According to DFT (PBE), MoSiC2 [P3m1, #156] has a density of states N(E) averaged over approximately EF ± 0.2 eV of 0.449 states/eV per atom. According to AM05, MnFeAl2Sn2 [P-4m2, #115] (biaxially strained by -3.6% in the (001) plane) has a mean atomic volume of 15.8 Å^3/atom. According to PET-OMat-S (machine-learned potential), Ag2BiS3 [P21/c, #14] has a Hill shear modulus of 10.05 GPa, an E_VRH of 27.57 GPa, a Poisson's ratio (Voigt–Reuss–Hill average) of 0.371, a longitudinal wave velocity of the polycrystalline aggregate of 2.918 km/s, a polycrystalline transverse sound velocity of 1.320 km/s and a θD^el of 151.6 K. Experiment gives FeSi (P213) a band gap of 0.05 eV (B20, at low temperature, approximate). At the HSE06 hybrid DFT level, ε-FeSi [P213] (remark: doubtful: the step to a band edge, which was taken from another method's bands, may not hold here) shows a calculated energy band gap of 1.41 eV. At the PET-OMat-S (machine-learned potential) level, SrMnAsBi [I4/mmm, #139] shows a Hill shear modulus of 20.95 GPa, an E_VRH of 43.86 GPa, an elastic stiffness constant C11 of 57.50 GPa, an elastic stiffness constant C12 of 1.97 GPa, an elastic stiffness constant C13 of 3.97 GPa and an elastic stiffness constant C33 of 22.59 GPa. At the PBE+D3(BJ) level, ordered InTe0.5Se0.5 [Cm, #8] (-3.6% (001) biaxial strain, out-of-plane dimension fixed) shows an average nearest-neighbor distance ⟨dNN⟩ of 2.694 Å, a shortest bond length from In to its first coordination sphere of 2.639 Å and a longest center-to-vertex distance in the In coordination polyhedron of 2.812 Å. According to DFT (PBE), MoPt2-type VNi2 (under 4.5 GPa) has a longest center-to-vertex distance in the Ni coordination polyhedron of 2.537 Å and a volumetric strain of -2.039 %. At the DFT (PBE) level, V4OsSb2 [I4/mcm, #140] shows a magnetic moment of 0.00 μB/atom.